According to HSE06 hybrid DFT, Ca at the Si position in zinc-blende Ge0.5Si0.5 has a d_NN(Ca–Ge) at q = -2 of 2.77 Å and a displacement of Ca from the lattice site in charge state -2 of 1.13 Å.